Computed values

amorphous oxide with a metal composition of In:Ga:Zn = 1:4:1, Ga atom (bonded to 6 O at 1.88 to 2.04 Å), pristine, quenched model 3
functional: r2SCAN
remark: such values missed their lab check; a learned potential made the glass; the sign means little, as η is near 1
quadrupole interaction constant C_Q of the ⁷¹Ga nucleus: 10.9 MHz
quadrupolar asymmetry: 0.96

amorphous oxide with a metal composition of In:Ga:Zn = 2:3:1, Ga atom (bonded to 4 O; 2.96 Å from the defect) at interstitial H (charge -1; as a hydroxyl; nearest metals In at 2.6 Å, Ga at 2.8 Å, In at 2.9 Å, Ga at 3.0 Å and In at 3.1 Å)
functional: LAK on r2SCAN geometries
remark: such values missed their lab check; a learned potential made the glass; metals trap two of the electrons, and in HSE06 such forms are almost never as stable as charge +1; includes a lasting rearrangement of the glass
quadrupole interaction constant C_Q of the ⁷¹Ga nucleus: 19.7 MHz

amorphous indium gallium oxide with an atomic In:Ga ratio of 1:5, Ga atom (bonded to 4 O; 2.63 Å from the defect) at interstitial H (charge -1; as H on metal; nearest metals Ga at 1.5 Å, Ga at 2.2 Å, Ga at 2.6 Å, Ga at 3.2 Å and Ga at 3.3 Å)
functional: HSE06 on r2SCAN geometries
remark: such values missed their lab check; a learned potential made the glass; usually not the lowest form at this charge
quadrupole interaction constant C_Q of the ⁷¹Ga nucleus: 28.7 MHz

amorphous gallium zinc oxide with an atomic Ga:Zn ratio of 2:1, Ga atom (bonded to 5 O; to 4 O without the defect; 3.39 Å from the defect) at an O vacancy (charge +2; the missing O was bonded to 2 Ga and 1 Zn; nearest metals Zn at 2.2 Å, Ga at 2.9 Å, Ga at 3.4 Å, Ga at 3.4 Å and Zn at 3.4 Å)
functional: HSE06 on r2SCAN geometries
remark: such values missed their lab check; a learned potential made the glass; includes a lasting rearrangement of the glass
quadrupole interaction constant C_Q of the ⁷¹Ga nucleus: 28.9 MHz

amorphous gallium zinc oxide with an atomic Ga:Zn ratio of 1:1, Ga atom (bonded to 5 O; 2.61 Å from the defect) at interstitial H (charge -1; as a hydroxyl; nearest metals Zn at 2.6 Å, Ga at 2.6 Å, Zn at 2.7 Å, Zn at 2.8 Å and Ga at 2.9 Å)
functional: LAK on r2SCAN geometries
remark: such values missed their lab check; a learned potential made the glass; metals trap two of the electrons
quadrupole interaction constant C_Q of the ⁷¹Ga nucleus: -12.4 MHz

amorphous indium gallium oxide with an atomic In:Ga ratio of 1:2, Ga atom (bonded to 4 O; 2.42 Å from the defect) at interstitial H (charge +1; as a hydroxyl; nearest metals Ga at 2.4 Å, Ga at 2.4 Å, Ga at 3.0 Å, Ga at 3.1 Å and In at 3.4 Å)
functional: HSE06 on r2SCAN geometries
remark: such values missed their lab check; a learned potential made the glass
quadrupole interaction constant C_Q of the ⁷¹Ga nucleus: 19.9 MHz

amorphous gallium zinc oxide with an atomic Ga:Zn ratio of 5:1, Ga atom (bonded to 5 O at 1.81 to 2.11 Å), pristine, quenched model 8
functional: HSE06 on r2SCAN geometries
remark: such values missed their lab check; a learned potential made the glass
quadrupole interaction constant C_Q of the ⁷¹Ga nucleus: -21.1 MHz

amorphous Ga2O3, Ga atom (with a share of the trapped electrons; neighbours O at 1.83, 1.89 and 1.95 Å; nearest metal Ga at 2.52 Å; 1.42 Å from the defect) at an O vacancy (charge 0; the missing O was bonded to 3 Ga; nearest metals Ga at 1.4 Å, Ga at 1.8 Å, Ga at 2.2 Å, Ga at 2.8 Å and Ga at 3.0 Å)
functional: LAK on r2SCAN geometries
remark: such values missed their lab check; a learned potential made the glass
quadrupole interaction constant C_Q of the ⁷¹Ga nucleus: 19.9 MHz
quadrupolar asymmetry: 0.67

amorphous oxide with a metal composition of In:Ga:Zn = 1:2:1, Ga atom (bonded to 4 O; 3.83 Å from the defect) at an O vacancy (charge +2; the missing O was bonded to 1 In, 1 Ga and 2 Zn; nearest metals Ga at 2.5 Å, In at 2.6 Å, Zn at 2.6 Å, Zn at 3.4 Å and Ga at 3.5 Å)
functional: LAK on r2SCAN geometries
remark: such values missed their lab check; a learned potential made the glass; the sign means little, as η is near 1
quadrupole interaction constant C_Q of the ⁷¹Ga nucleus: -25.0 MHz